Computed values

crystal; symmetry; system; theory; compressive load per unit instantaneous area at 0.8% axial shortening [GPa]; compressive load per unit instantaneous area at 2% axial shortening [GPa]; compressive load per unit instantaneous area at 4% axial shortening [GPa]; compressive load per unit instantaneous area at 6% axial shortening [GPa]; compressive load per unit instantaneous area at 8% axial shortening [GPa]; compressive load per unit instantaneous area at 10% axial shortening [GPa]
ZrN (zirconium nitride); Fm-3m; under [110] uniaxial compressive stress; RPBE; 2.63; 6.69; 14.1; 23.0; 32.7; 42.8